Within PBEsol+DMFT, V2Se3 in C2/m is found to have a largest local d moment surviving at long times in the paramagnet of 0.278 μ_B and a largest instantaneous d-shell magnetic moment of 1.873 μ_B.

Within DFT (r2SCAN), a (110) slab of RhPtPd2Ga2 (about 7 Å thick (on the ordered crystal's own axes), with Al for the outermost Ga) is found to have a density of electronic states g(E) within roughly 0.2 eV on either side of the Fermi level of 0.529 states/eV per atom.

The (010) surface of LaYIrGa in Amm2 (10.4 Å film) was studied in optB86b-vdW, where its density of electronic states g(E) within roughly 0.2 eV on either side of the Fermi level equals 0.880 states/eV per atom.

Sb substituting for Bi (site 2 of 2) in LiIrBi2O6 in R3 (1 in 6) was studied in r2SCAN+SOC, where its density of electronic states g(E) within roughly 0.4 eV on either side of the Fermi level equals 0.320 states/eV per atom.